Simulation summary

crystal & symmetry & case & theory & remark & result \\
\hline
CoIn2 & - & (101)-oriented slab, approx. thickness 8 Å, Fe instead of the outermost Co & r²SCAN & doubtful: the cells may be in different spin or electronic states, so their differences needn't come from the stated change & density of states within about 0.2 eV of the Fermi level 0.581 states/eV per atom \\
tetragonal BeCu2SiS4 & I-42m, tetragonal & lead-on-copper substitution, 1-in-10 replacement & r2SCAN+rVV10 & doubtful & net spin moment of the cell 0.407 μB; largest spin moment on one atom 0.047 μB \\